DFT results

According to rMS-RPBEl, Ti3Co2Cu in P4/mmm (remark: doubtful: it includes the strain energy of another functional's geometry) has an energy of formation of -0.3 eV per atom.
At the WC level, YZrSn in P4/nmm (remark: doubtful: it includes the strain energy of another functional's geometry) shows an energy of formation of -0.7 eV per atom.
According to r²SCAN+D3(BJ), GaSBr in Pmn2₁ has a lowest optical phonon at the zone centre (negative if imaginary) of 46.91 cm⁻¹.
According to r2SCAN, GaAlB₂N₄ in R3m ((0001) plane strained biaxially by +0.5%) has a volume of 8 Å³ per atom.
At the PBEsol level, SrIr₃B₂ in P6/mmm shows a resistivity at 300 K of 12 μΩ cm.
According to r2SCAN, MgPdZn₂ in I4/mmm has a lowest optical phonon at the zone centre (negative if imaginary) of 117.7 cm⁻¹, a resistivity from phonons at 300 K (in the basal plane) of 6.558 μΩ cm, a resistivity from phonons at 300 K (along c) of 11.25 μΩ cm, an electron-phonon coupling constant λ of 0.279 and an electrons' mean free path at 300 K of 17.55 nm.
According to r2SCAN, PdRuF₆ in R3̄ (+1% (0001) biaxial strain, out-of-plane dimension fixed) has a mean distance to the nearest neighbour of 1.956 Å, a shortest distance from Pd to its first shell of neighbours of 2.162 Å and a longest distance from Pd to its first shell of neighbours of 2.162 Å.
According to MACE-MPA-0 (machine-learned potential), Cd₅Be₃Se₄Te₄ in R3m has an elastic constant C44 of 11.70 GPa, a Poisson's ratio (Hill average) of 0.360, a longitudinal speed of sound in a polycrystal of 3.527 km/s, a transverse speed of sound in a polycrystal of 1.650 km/s and an elastic Debye temperature of 182.0 K.